Calculations on orthorhombic Cr<sub>2</sub>Pd<sub>6</sub>Cu (Fmmm) with r²SCAN yield an ω<sub>p</sub> of 3.03 eV, a square root of the mean-square Fermi velocity of 2.52 ×10⁵ m/s, a ρλ of 16.0 ×10⁻¹⁶ Ω m², a minimum plasma energy ħω_p of 2.85 eV, a maximum plasma frequency of 3.35 eV and a resistivity scaling figure of merit ρλ for the best axis of 13.6 ×10⁻¹⁶ Ω m².
Calculations on trigonal Hg<sub>3</sub>PF<sub>6</sub> (P-31m) with r²SCAN yield a main component V<sub>zz</sub> of the EFG tensor at P of -0.14 ×10²¹ V/m², a P quadrupolar asymmetry parameter η<sub>Q</sub> of 0.00, a main component V<sub>zz</sub> of the EFG tensor at F of 19.1 ×10²¹ V/m² and a F quadrupolar asymmetry parameter η<sub>Q</sub> of 0.05.